zinc-blende InP in F-43m, C on P's site next to a vacancy of P, charge 0, C1 symmetry, local vibrational mode: the 3rd highest of 3, mainly a stretch of In-C by RPBE at r2SCAN's lattice -> harmonic wavenumber (64-site cell, one k-point) 472 cm-1
Ru(CH3C(CH)C(CH2)CH3)(CO)3* → Ru(CO)3* + CH3C(CH)C(CH2)CH3* on the Al/Ru-terminated RuAl(110) surface by optB88-vdW//rev-vdW-DF2 (remark: this method puts whole depositions too far uphill) -> reaction energy (each species adsorbed separately) -0.13 eV
a single Nb adatom on Pd(100) by DFT (PBEsol) -> distance to the nearest Pd atom (at the easiest hop's saddle) 2.23 Å, height above the clean surface's outermost atom (at the easiest hop's saddle) 1.44 Å, Bader charge (at the easiest hop's saddle) 1.11 e, magnitude of its Hirshfeld spin moment (at the easiest hop's saddle) 0.00 μB
the reaction Rh(acac)2* → Rh(CH3C(O)CHC(CH2)O)(acac)* + H* on Rh(100), acac: acetylacetonate by rev-vdW-DF2 (remark: this method missed its lab check) -> activation barrier from the adsorbed reactant 0.31 eV
all-amorphous HfO2-on-InGa3Zn2O8 stack, O atom (bonded to 1 H at 0.96 Å and 2 Ga at 1.86 to 1.99 Å; bonded to the added H; 3.7 Å into the amorphous InGa3Zn2O8 from the interface) at an O vacancy with added H (charge +3; 4.2 Å into the amorphous InGa3Zn2O8 from the interface) in a stack by HSE06 ΔSCF (remark: atoms' shifts narrowly missed their lab check; one small model of the interface; includes a wider rearrangement of the stack; atoms move off their sites; the passivant doesn't stay bonded at the defect) -> core-level O 1s binding-energy shift (relative to the same atom without the defect) 2.77 eV
Ga(CH3O)2F + CH3OH → Ga(CH3O)3 + HF (gas-phase protonolysis) by CCSD(T)//ωB97X-D3(BJ) -> reaction enthalpy at 298 K 22.2 kJ/mol
vacuum-separated ZrO2 (111) slab containing 5 cation planes and constructed from the cubic structure (space group Fm-3m), at +3% biaxial strain, bare, held to its symmetry by r2SCAN+rVV10 (remark: not checked against measurements; keeps its phase only while its symmetry is held; the k-mesh can miss a band edge) -> ionisation energy (mean of both faces) 6.90 eV, electron affinity (mean of both faces) 2.95 eV, calculated band gap (counting any surface states) 3.94 eV
GaSb (F-43m) with Sn on 3.12% of the Sb sites (5.5×10²⁰ cm⁻³), periodic array of neutral dopants, at the undoped r2SCAN+rVV10 lattice, no spin-orbit coupling by DFT (r2SCAN) (remark: not checked against measurements) -> number of free holes per dopant 1
amorphous Ga-Zn oxide (Ga:Zn = 1:5), Zn atom (bonded to 4 O; 2.52 Å from the defect) at an O vacancy holding two H (charge +2; as one H on metal and a hydroxyl; the missing O was bonded to 1 Ga and 3 Zn; nearest metals Ga at 1.8 Å, Zn at 1.9 Å, Zn at 2.5 Å, Ga at 3.2 Å and Zn at 3.2 Å) by DFT (r2SCAN) (remark: not checked against measurements; a learned potential made the glass; without the cell's charged background, about 0.2 eV higher per unit of positive charge; with the core hole its sign may differ) -> initial-state Zn 1s binding-energy shift (relative to its element's mean in the defect-free film) 0.54 eV, initial-state Zn 1s binding-energy shift (relative to the same atom without the defect) 0.27 eV
interstitial Ge in amorphous TiN, relaxed from the largest voids, mean over sites by DFT (r2SCAN) (remark: a learned potential made the glass) -> Bader charge of Ge (at rest) -0.26 e
inward hopping of H atoms at the stepped (10-15) facet of Ru, the most weakly bound atom of an adsorbed layer of 9.9 H atoms/nm² (10 per cell), with the others left on the surface, from its most stable site on the surface to that up to 2.15 Å deep by BEEF-vdW on rescaled rev-vdW-DF2 geometries (remark: not checked against measurements) -> overall barrier (without zero-point energy) 1.07 eV
rhenium diffusion along the Σ5 (310)[001] symmetric tilt grain boundary in fcc iridium by DFT (r2SCAN) (remark: this method missed its lab check; may depend on the cell's width) -> migration barrier of the Re interstitial or interstitialcy (along [1-30]) 0.97 eV
loss of H⁺ from [GeCl(H2O)2]⁺ with uptake of H2O, giving neutral [GeCl(OH)(H2O)2] in aqueous solution by LC-ωPBE-D3(BJ)/SMD//B3LYP-D4 with no outer waters and a literature proton hydration energy (remark: the same calculation in ωB97M-V/SMD missed its lab check; the method's mean absolute error on like measurements is 4.1 log units) -> pKa at 25 °C -1.4
Hf(OH)3F + H2O → Hf(OH)4 + HF (gas-phase protonolysis) by transition-state theory with Eckart tunneling on PBE0-D3(BJ)//ωB97X-D3(BJ) (remark: the same calculation in ωB97M-V missed its lab check on rates) -> log10 of the rate constant in cm³ molecule⁻¹ s⁻¹ (100 °C, high-pressure limit) -16.8, log10 of the rate constant in cm³ molecule⁻¹ s⁻¹ (200 °C, high-pressure limit) -15.3, log10 of the rate constant in cm³ molecule⁻¹ s⁻¹ (300 °C, high-pressure limit) -14.5, log10 of the rate constant in cm³ molecule⁻¹ s⁻¹ (400 °C, high-pressure limit) -14.2
Ta in P42/mnm, Cr migration by the interstitial mechanism by RPBE on r2SCAN geometries (remark: the same calculation in r2SCAN missed its lab check) -> energy of the highest saddle above the substitutional guest 3.52 eV
amorphous InZnO_x (In/Zn = 2/1), O atom (neighbours Zn at 2.12 Å (which has 4 O), In at 2.12 Å (6 O), In at 2.19 Å (6 O), In at 2.30 Å (6 O)), defect-free, quenched sample 6, 1 eV broadening, energy scale calibrated to ZnO's measured peak by r2SCAN with a full core hole (remark: such values missed their lab check; a learned potential made the glass) -> onset of the O K-edge absorption (where the cross-section reaches 0.25 Mb) 531.64 eV, centroid of the O K-edge absorption (over 528 to 548 eV) 538.14 eV, peak energy of the O K-edge absorption (1st of 3 peaks) 533.3 eV, peak energy of the O K-edge absorption (2nd of 3 peaks) 537.4 eV, peak energy of the O K-edge absorption (3rd of 3 peaks) 540.3 eV
interstitial O near the interface of amorphous Al2O3 on amorphous SiO2, 0.3 Å into the amorphous SiO2 from interface 2, bonded to 1 Al + 1 O + 1 Si at charge 0, bonded to 3 Al at charge -2 by TASK (remark: one site in one model; a metastable level in HSE06; its depth differs with its charge; the same calculation in HSE06 missed its lab check) -> transition level above valence band of amorphous Al2O3 (0/-1) 1.12 eV, transition level above valence band of amorphous Al2O3 (-1/-2) 0.84 eV
OH-terminated β-Ga2O3(010) with 5.8 terminal OH/nm² plus 5.8 bridging OH/nm², reaction O-H* + Ti(OiPr)4 → O-Ti(OiPr)3* + iPrOH (first ligand exchange), 1.37 nm² cell by ωB97M-V//r2SCAN+rVV10 (remark: not checked against measurements) -> adsorption energy before reaction (negative if bound) -1.95 eV, reaction energy (from the separated reactants to the separated products) -0.48 eV, reaction energy (from the separated reactants to the separated products, at the best site found) -2.08 eV, reaction energy (from the separated reactants to the adsorbed products, before desorption) -1.95 eV, desorption energy of the gaseous product 1.47 eV
O vacancy with added NH near the interface of amorphous HfO2 on single-layer WS2, 1.1 Å into the amorphous HfO2 from interface 1 by HISS (remark: one site in one model; shallow levels aren't counted; the passivant doesn't stay bonded at the defect) -> stable charge with the Fermi level at the VBM of monolayer WS2 2 e, stable charge with the Fermi level at the CBM of monolayer WS2 0.00 e
amorphous Hf2Si2O5N2, reaction Si-N + HBr → Si-Br + H-N of one molecule with one Si-N bond, at one 1.78 Å bond picked for a low product and as typical, with the attacked Si bonded to 3 O and 1 N, and the leaving N to 3 Si at angles of 116° and 120° to the bond by r2SCAN on r2SCAN+rVV10 geometries (remark: the same calculation in r2SCAN+rVV10 missed its lab check on reaction energies; a learned potential made the glass; the search is unsure in glasses with a metal; the molecule falls apart with next to no barrier) -> reaction energy (from the free gas and the empty glass, negative if favourable) -0.13 eV
gas-phase reaction Mo(cyclo[CH2CHCHCHCHCHCH])(CO)2 + Si(OH)(OSiH3)3 → MoH(OSi(OSiH3)3)(cyclo[CH2CHCHCHCHCHCH])(CO)2, second reactant: a molecular model of a lone silanol; surface modeled: silica by ωB97X-D3(BJ) (remark: the path may end in a higher isomer of the product) -> H-O distance (broken bond, in the product) 3.57 Å, H-O Mayer bond order (broken bond, in the product) 0.00
transition state of the gas-phase ligand exchange Pt(acac)2 + Al(CH3)2Cl → Pt(acac)Cl + Al(acac)(CH3)2, singlet path, step 2 of 2; acac: acetylacetonate by ωB97X-D3(BJ) -> Al-O distance (bond that the reaction forms) 1.85 Å, Al-O Mayer bond order (bond that the reaction forms) 0.77
bare Co(0001), O atom (bonded to O, and to Co of the surface; one of 2 alike) of intact adsorbed O3, coverage 1.19 per nm² by PBEsol ΔSCF on r2SCAN+rVV10 geometries (remark: not checked against measurements; at best metastable, as a reacted form is lower) -> core-level O 1s binding-energy shift (relative to O bonded to O in gaseous O3, after adding the adsorbate-free surface's work function) -5.86 eV
WC (tungsten carbide) in P-6m2, hexagonal, WC-type structure, in shear on (11-22) along [11-2-3], other stresses relaxed by DFT (r2SCAN) -> strain normal to the plane (at 1.4% shear strain) 0.1 %, strain normal to the plane (at 3.5% shear strain) 0.4 %, strain normal to the plane (at 7% shear strain) 0.9 %, strain normal to the plane (at 10.5% shear strain) 1.6 %, strain normal to the plane (at 14% shear strain) 2.4 %, strain normal to the plane (at 17.5% shear strain) 3.4 %
wurtzite OZn, (Li_Zn + Li_i) complex, charge 0, Cs symmetry, local vibrational mode: the 2nd highest of 8, shared by the defect's Li and Li by DFT (r2SCAN) (remark: its lab check passed, but had no case like this; the structure may be metastable in r2SCAN) -> harmonic wavenumber 653 cm-1, harmonic wavenumber (⁶Li in place of ⁷Li at both of the defect's Li) 684 cm-1
cubic diamond (C), (Be_C + H_i) complex, charge 0, spin 1/2, about Cs symmetry, nucleus: C with 3 C at 1.50 to 1.52 Å and 1 Be at 1.58 Å, 2.74 Å from the atom with the most spin, mean of 2 alike by PBEsol on HSE06 geometries (remark: probably depends on the cell's size) -> isotropic ¹³C hyperfine coupling a 3.33 MHz, axial ¹³C hyperfine coupling b (A∥ = a + 2b) 5.38 MHz, net spin on the atom (in its Voronoi cell) 0.039 electrons
TiSi (titanium silicide) in Pnma, orthorhombic, (H_i + Vac_Ti) complex by PBEsol + defect scattering theory (remark: not checked against measurements; only the initial slope, as a whole at.% may add far less) -> residual resistivity in the dilute limit (averaged over directions) 91.3 μΩ cm per at.%
surface reaction CH3C(C)O* ⟶ CH3CC* + O* over Si-terminated MnP-type RhSi (011) (b < a < c) bearing 15.2 Si per nm² of precoverage, 1.58 nm² cell by rev-vdW-DF2 (remark: not checked against measurements; the surface itself rearranges) -> reaction energy (each species adsorbed separately) -0.66 eV
(0001)-oriented β-Si3N4 with 6.0 OH and 6.0 NH surface species per nm², band of the antisymmetric C-H stretch of CH3 bonded to N (the lower in wavenumber of 2 such; 9 modes per cell) at the reacting site after the step O-H* + Hf(NMe2)4 → O-Hf(NMe2)3* + HNMe2, 1.5 nm² cell by DFT (PBEsol) (remark: not checked against measurements; the product may have lower forms) -> infrared intensity (per cell, field normal to the surface) 88 km/mol
CH3OH* dissociation into CH3* and OH* on Mo(110) with 12.5 preadsorbed CO per nm², 1.12 nm² cell by RPBE//rev-vdW-DF2 (remark: not checked against measurements) -> reaction energy (each species adsorbed separately) 0.15 eV
amorphous multicomponent oxide with In, Ga and Zn cations in a mole ratio of 2:3:1, O atom (bonded to 1 In, 2 Ga and 1 Zn; to 1 In and 2 Ga without the defect; 3.64 Å from the defect) at an O vacancy (charge +2; the missing O was bonded to 2 Ga and 1 Zn; nearest metals Ga at 2.0 Å, Zn at 2.1 Å, Zn at 2.7 Å, Ga at 3.2 Å and Ga at 3.2 Å) by DFT (r2SCAN) (remark: such values missed their lab check; a learned potential made the glass; includes a lasting rearrangement of the glass) -> quadrupole coupling C_Q of ¹⁷O 3.45 MHz, field-gradient asymmetry η 0.58
monoclinic HfO2 in P21/c, S on O's site next to Sn on Hf's site, charge +1, spin 1/2, on the O site with 3 Hf at a mean 2.08 Å, about C1 symmetry, nucleus: Sn with 5 O at 2.01 to 2.22 Å and 1 S at 2.33 Å, part of the defect, 2.33 Å from the atom with the most spin by DD-PBE0 on HSE06 geometries (remark: this charge is never the stable one; the isotropic part lacks core polarization) -> isotropic ¹¹⁹Sn hyperfine coupling a 17.8 MHz, axial ¹¹⁹Sn hyperfine coupling b (A∥ = a + 2b) -11.0 MHz